| compound | symmetry | theory | mean atomic volume [Å³/atom] |
|---|---|---|---|
| MoZn₆ | #225 | AM05 | 15.6 |
| Cd₂Be₃STe₄ | #160 | GGA-PBEsol | 24.8 |